First-principles data

1. La₃In₇ [Cmmm]: r2SCAN unscreened plasma frequency 3.14 eV, r.m.s. Fermi speed 4.11 ×10⁵ m/s, ρ0λ product 24.0 ×10⁻¹⁶ Ω m², lowest Drude plasma frequency 2.76 eV, largest principal plasma frequency 3.74 eV, figure of merit ρλ along the optimal transport axis 17.9 ×10⁻¹⁶ Ω m²
2. KAcPtO₃ [C2/m]: r2SCAN electron DOS effective mass 2.1 mₑ, conduction band effective density of states Nc at 300 K 7.7e+19 cm⁻³, energy offset of the second conduction band from the first 0.10 eV, hole effective mass mp* 2.6 mₑ, hole density-of-states effective mass 7.1 mₑ, effective density of states at the valence band edge at 300 K 4.7e+20 cm⁻³
3. CsRbCa₂P₂ [P4mm]: r2SCAN+SOC VB spin splitting 0.00 meV, conduction-electron spin splitting 0.00 meV
4. Ca₂FeNi₃Ge₄ [P-4m2]: r2SCAN volume per atom 16 Å³ per atom